Computed values

* amorphous InGaZnO4, O atom (bonded to 2 In and 1 Ga; 3.83 Å from the defect) at an O vacancy (charge +2; the missing O was bonded to 2 In and 1 Ga; nearest metals In at 2.3 Å, In at 2.5 Å, Ga at 3.0 Å, In at 3.2 Å and Ga at 3.4 Å): LAK on r2SCAN geometries (remark: such values missed their lab check; a learned potential made the glass) oxygen-17 quadrupolar coupling C_Q 4.97 MHz